{"formula": "La2Ni4CuSi3", "sg": "P-4m2, tetragonal", "case": "biaxial ε_∥ = -1%, (110) plane", "xc": "GGA-PBEsol", "589 nm reflectivity [%]": 53.39, "589 nm refractive index": 2.516, "absorption index k at 589 nm": 3.038, "193 nm refractive index": 1.633, "absorption index k at 193 nm": 1.877}
{"formula": "MoSn4C5", "sg": "P3m1, trigonal", "xc": "GGA-PBEsol", "589 nm reflectivity [%]": 32.67, "589 nm refractive index": 3.390, "absorption index k at 589 nm": 0.932, "193 nm refractive index": 2.104, "absorption index k at 193 nm": 2.328}
{"formula": "TiSe", "sg": "Pnma", "case": "-2.4% biaxial strain in the (001) plane", "xc": "GGA-PBEsol", "589 nm reflectivity [%]": 47.95, "589 nm refractive index": 2.842, "absorption index k at 589 nm": 2.661, "193 nm refractive index": 2.140, "absorption index k at 193 nm": 2.451}
{"formula": "Sc3As2Se", "sg": "P-3m1, trigonal", "case": "+1.5% [11-20] uniaxial strain", "xc": "LDA", "589 nm reflectivity [%]": 37.83, "589 nm refractive index": 3.374, "absorption index k at 589 nm": 1.605, "193 nm refractive index": 1.843, "absorption index k at 193 nm": 2.021}
{"formula": "ε-Fe2N-type W2C", "xc": "r²SCAN", "remark": "doubtful: two programs disagree under PBEsol", "589 nm reflectivity [%]": 51.20, "absorption index k at 589 nm": 2.921, "absorption index k at 193 nm": 2.244}
{"formula": "La2CoNiCu2Si4", "sg": "P4mm, tetragonal", "case": "biaxial ε_∥ = +1.5%, (110) plane", "xc": "r²SCAN", "589 nm reflectivity [%]": 46.70, "589 nm refractive index": 2.417, "absorption index k at 589 nm": 2.542, "193 nm refractive index": 1.790, "absorption index k at 193 nm": 2.142}
{"formula": "V2Cu5Pd", "sg": "P-4m2, tetragonal", "xc": "r²SCAN", "589 nm reflectivity [%]": 50.94, "589 nm refractive index": 3.902, "absorption index k at 589 nm": 2.789, "193 nm refractive index": 1.585, "absorption index k at 193 nm": 1.641}
{"formula": "A15 Mo3Si", "case": "biaxial ε_∥ = +1.5%, (001) plane", "xc": "r²SCAN", "589 nm reflectivity [%]": 58.90, "589 nm refractive index": 4.420, "absorption index k at 589 nm": 3.694, "193 nm refractive index": 1.789, "absorption index k at 193 nm": 2.703}
{"formula": "TiMoTaC3", "sg": "C2/c, monoclinic", "xc": "MS-PBEl", "589 nm reflectivity [%]": 41.73, "589 nm refractive index": 2.623, "absorption index k at 589 nm": 2.209, "193 nm refractive index": 2.026, "absorption index k at 193 nm": 2.378}
{"formula": "Ni5AlSe2", "sg": "I4/mmm", "case": "+2.25% biaxial strain in the (001) plane", "xc": "rev-vdW-DF2", "589 nm reflectivity [%]": 60.62, "589 nm refractive index": 2.632, "absorption index k at 589 nm": 3.680, "193 nm refractive index": 1.728, "absorption index k at 193 nm": 1.599}
{"formula": "HBr", "sg": "Fm-3m, cubic", "case": "at p = 1.5 GPa", "xc": "r2SCAN-L", "589 nm reflectivity [%]": 46.62, "589 nm refractive index": 4.120, "absorption index k at 589 nm": 2.159, "193 nm refractive index": 0.830, "absorption index k at 193 nm": 0.078}
{"formula": "MnFe4Pd2Ni", "sg": "P4/mmm, tetragonal", "case": "+1.2% [100] uniaxial strain", "xc": "r²SCAN", "589 nm reflectivity [%]": 60.19, "589 nm refractive index": 2.951, "absorption index k at 589 nm": 3.747, "193 nm refractive index": 1.104, "absorption index k at 193 nm": 1.745}
{"formula": "Cs5AuO2Te", "sg": "P4/mmm, tetragonal", "xc": "HSE", "589 nm reflectivity [%]": 10.64, "589 nm refractive index": 1.968, "absorption index k at 589 nm": 0.000, "193 nm refractive index": 1.464, "absorption index k at 193 nm": 0.555}
{"formula": "NiSi", "sg": "Pmmn, orthorhombic", "case": "+1.12% shear, axes [001] and [010]", "xc": "optPBE-vdW", "589 nm reflectivity [%]": 55.85, "589 nm refractive index": 3.301, "absorption index k at 589 nm": 3.378, "193 nm refractive index": 1.519, "absorption index k at 193 nm": 2.725, "experiment": "NiSi (Pnma): refractive index = 1.167 (at 213.8 nm, polycrystalline film)"}
{"formula": "SnC6Si", "sg": "Amm2", "case": "-2% uniaxial strain along [010]", "xc": "r2SCAN+rVV10", "remark": "doubtful: the k-mesh, or the interpolation on it, may be too coarse", "589 nm reflectivity [%]": 13.60, "589 nm refractive index": 1.777, "absorption index k at 589 nm": 0.718}
{"formula": "MgHf3C", "sg": "Pm-3m, cubic", "xc": "MS-PBEl", "589 nm reflectivity [%]": 44.15, "589 nm refractive index": 3.445, "absorption index k at 589 nm": 2.217, "193 nm refractive index": 2.323, "absorption index k at 193 nm": 1.835}
{"formula": "MgSiO3 post-perovskite", "sg": "Cmcm, orthorhombic", "case": "at p = 1.5 GPa", "xc": "GGA-PBEsol", "589 nm reflectivity [%]": 9.107, "589 nm refractive index": 1.864, "absorption index k at 589 nm": 0.000, "193 nm refractive index": 2.087, "absorption index k at 193 nm": 0.153, "experiment": "MgSiO3 (clinoenstatite, P21/c) at ambient pressure: refractive index = 1.654 (at 589 nm)"}
{"formula": "VPt", "sg": "Pm-3m, cubic", "xc": "WC", "589 nm reflectivity [%]": 57.34, "absorption index k at 589 nm": 2.819, "193 nm refractive index": 1.306, "absorption index k at 193 nm": 1.774}
{"formula": "USb2", "sg": "P4/nmm", "case": "+1.5% uniaxial strain along [100], other dimensions held", "xc": "GGA-PBEsol", "589 nm reflectivity [%]": 54.76, "589 nm refractive index": 3.479, "absorption index k at 589 nm": 3.271, "193 nm refractive index": 1.274, "absorption index k at 193 nm": 2.725}
{"formula": "TaAs2", "sg": "C2/m", "case": "+1.5% shear strain between [010] and [001]", "xc": "r²SCAN", "589 nm reflectivity [%]": 47.14, "589 nm refractive index": 4.684, "absorption index k at 589 nm": 1.771, "193 nm refractive index": 1.794, "absorption index k at 193 nm": 2.836}
{"formula": "La2LuAlO6", "sg": "I4/m, tetragonal", "xc": "HSE06+BSE", "589 nm reflectivity [%]": 12.55, "589 nm refractive index": 2.097}
{"formula": "YCuNiGe2", "sg": "I-4m2", "xc": "SCAN+rVV10", "589 nm reflectivity [%]": 43.68, "589 nm refractive index": 2.668, "absorption index k at 589 nm": 2.344, "193 nm refractive index": 1.683, "absorption index k at 193 nm": 2.346}
{"formula": "ζ′-Au5Sn", "case": "+1.5% shear, axes [0001] and [1-100]", "xc": "r²SCAN", "589 nm reflectivity [%]": 72.00, "589 nm refractive index": 1.711, "absorption index k at 589 nm": 4.135, "193 nm refractive index": 1.491, "absorption index k at 193 nm": 1.682}
{"formula": "Co4N", "sg": "Pm-3m, cubic", "case": "at p = 12 GPa", "xc": "GGA-PBEsol", "589 nm reflectivity [%]": 56.92, "589 nm refractive index": 2.427, "absorption index k at 589 nm": 3.285, "193 nm refractive index": 1.511, "absorption index k at 193 nm": 1.749}
{"formula": "Ag2HgSnS2Se2", "sg": "Cm, monoclinic", "xc": "B3PW91", "589 nm reflectivity [%]": 24.42, "589 nm refractive index": 2.872, "193 nm refractive index": 2.144, "absorption index k at 193 nm": 1.317}
{"formula": "Ta2HfVC3", "sg": "Cm, monoclinic", "xc": "r²SCAN", "589 nm reflectivity [%]": 51.73, "589 nm refractive index": 3.524, "193 nm refractive index": 2.067}
{"formula": "ZnCdSbN3", "sg": "Cm, monoclinic", "xc": "HSE", "589 nm reflectivity [%]": 20.96, "589 nm refractive index": 2.626, "absorption index k at 589 nm": 0.378, "193 nm refractive index": 2.160, "absorption index k at 193 nm": 1.002}
{"formula": "MgCuSTe", "sg": "P4/mmm", "case": "at 1.5 GPa", "xc": "MS-B86bl", "remark": "doubtful", "589 nm reflectivity [%]": 15.18}
{"formula": "B4P2NSb", "sg": "P3m1, trigonal", "xc": "r²SCAN", "589 nm reflectivity [%]": 21.28, "589 nm refractive index": 2.664, "absorption index k at 589 nm": 0.334, "193 nm refractive index": 3.331, "absorption index k at 193 nm": 2.981}
{"formula": "FeV2Si2", "sg": "P4/mbm, tetragonal", "xc": "GGA-PBEsol", "remark": "doubtful: two programs disagree under PBEsol", "589 nm reflectivity [%]": 54.12, "absorption index k at 589 nm": 3.191}
{"formula": "NbSn2S3Se3", "sg": "R3, rhombohedral", "xc": "TM", "589 nm reflectivity [%]": 30.08, "589 nm refractive index": 2.922, "absorption index k at 589 nm": 1.155, "193 nm refractive index": 1.920, "absorption index k at 193 nm": 2.227}
{"formula": "P2S3", "sg": "Pnma", "xc": "r2SCAN+D3(BJ)", "remark": "doubtful", "589 nm reflectivity [%]": 42.13, "589 nm refractive index": 4.449, "absorption index k at 589 nm": 1.030}